{"compound": "4H-SiC", "space_group": "P63mc", "system": "H_i–Cl_C, 4H polytype, charge -1, spin 1/2, on the hexagonal site of C, about C1 symmetry, nucleus: C with 4 Si at 1.87 to 1.89 Å, 4.39 Å from the atom with the most spin", "method": "r²SCAN on HSE06 geometries", "remark": "in a test radical the isotropic part was over 25% off the all-electron value", "carbon-13 contact hyperfine coupling [MHz]": 23.8, "axial component b of the carbon-13 hyperfine tensor (A∥ = a + 2b) [MHz]": 1.37}
{"compound": "cubic diamond (C)", "system": "Cl_C, charge 0, spin 3/2, about C2v symmetry, nucleus: C with 3 C at 1.47 to 1.51 Å and 1 Cl at 1.73 Å, 3.03 Å from the atom with the most spin, mean of 2 alike", "method": "HSE06", "remark": "the ground state is unsure", "carbon-13 contact hyperfine coupling [MHz]": 46.5, "axial component b of the carbon-13 hyperfine tensor (A∥ = a + 2b) [MHz]": 11.6, "spin-up minus spin-down electron count in the atom's Voronoi cell [electrons]": 0.290, "site-projected net spin of s character (PAW sphere) [electrons]": 0.024, "p-orbital spin population in the atom's PAW sphere [electrons]": 0.179}